Calculated properties

PBEsol predicts that Cu2Se3Si [Cm, No. 8] (Cm order) has an energy of formation of -0.19 eV/atom.
HSE06 gives AgIrRu4 [P3m1, No. 156] an energy of formation of 0.15 eV/atom.
HSE06 gives RbCaSbBr6 [P-31m] an energy of formation of -1.46 eV/atom.
r2SCAN predicts that Cd3Mg5S4Se4 [P3m1, No. 156] has an energy of formation of -1.27 eV/atom.